DFT results

When W2S3Se (#164) (P-3m1 ordering, 5% unlike pairs) is calculated with LDA (remark: doubtful: it includes the strain energy of another functional's geometry), the energy relative to the ordered P3m1 structure is 1.055 meV atom⁻¹.
We ran PBE+D3(BJ) on Mo2SSe3 (#164) (P-3m1 ordering, 20% unlike pairs) and found that its energy relative to the ordered P3m1 structure is 1.080 meV atom⁻¹.
We ran LDA on Mo2S3Se (P-3m1) (P-3m1 order with 5% unlike pairs) and found that its energy relative to the ordered P3m1 structure is 1.255 meV atom⁻¹.
When WSSe (#187) (P-6m2 ordering, 5% unlike pairs) is calculated with PBE+D3(BJ), the energy relative to the ordered P3m1 structure is 1.230 meV atom⁻¹.
We ran r2SCAN on HfSeTe (#11) (remark: doubtful: it includes the strain energy of another functional's geometry) and found that its energy relative to the ordered P3m1 structure is -1.862 meV atom⁻¹.
We ran HSE06 on WTeMoO9 (#164) (P-3m1 ordering, 100% unlike pairs) (remark: doubtful: it includes the strain energy of another functional's geometry) and found that its energy relative to the ordered P3m1 structure is -0.006 meV atom⁻¹.
When Ga4Te3Se (#164) (P-3m1 ordering, 0% unlike pairs) is calculated with PBE+D3(BJ), the energy relative to the ordered P3m1 structure is -0.033 meV atom⁻¹.
We ran PET-OMAD-S+D3(BJ) (machine-learned potential) on In4Se3S (#164) (P-3m1 ordering, 0% unlike pairs) and found that its energy relative to the ordered P3m1 structure is -0.357 meV atom⁻¹.
When NbTaVC3 (#164) (P-3m1 ordering, 33% unlike pairs) is calculated with vdW-DF-cx (remark: doubtful: it includes the strain energy of another functional's geometry), the energy relative to the ordered P3m1 structure is -0.892 meV atom⁻¹.
When NbSSe (#187) (P-6m2 ordering, 5% unlike pairs) is calculated with LDA (remark: doubtful: it includes the strain energy of another functional's geometry), the energy relative to the ordered P3m1 structure is 4.171 meV atom⁻¹.
When NbTaTiC3 (#164) (P-3m1 ordering, 0% unlike pairs) is calculated with WC (remark: doubtful: it includes the strain energy of another functional's geometry), the energy relative to the ordered P3m1 structure is 10.53 meV atom⁻¹.
We ran PBE+D3(BJ) on Sn2SSe3 (P-3m1) (P-3m1 order with 25% unlike pairs) and found that its energy relative to the ordered P3m1 structure is 0.147 meV atom⁻¹.